{"compound": "LaAlSe2", "space_group": "Cm", "system": "at 3 GPa", "method": "HSE06 hybrid DFT", "atomic volume [Å³ per atom]": 23.6}
{"compound": "Nb4Ni3", "space_group": "P6/mmm, no. 191", "method": "HSE06 hybrid DFT", "atomic volume [Å³ per atom]": 14.5}